First-principles data

Crystal  System  Functional  Remark  ΔE_seg, most stable site, referenced to the like site in bulk NiAl (negative for binding) [eV]
F (interstitial) at a grain boundary in NiAl (CsCl prototype, symmetric tilt, Σ5 (210)[001])  1.36 solute atoms per nm²  r²SCAN  not checked against measurements  -2.04